| crystal | symmetry | method | remark | largest local moment [μB] | saturation magnetization [T] | modulus of the electron spin polarization P(EF) [%] | energy advantage of parallel spin alignment over the best alternative arrangement [meV per magnetic atom] |
|---|---|---|---|---|---|---|---|
| Y2Os5P2 | P4/mmm | r2SCAN | the magnetic order is undecided | 0.56 | 0.08 | 11 | 1 |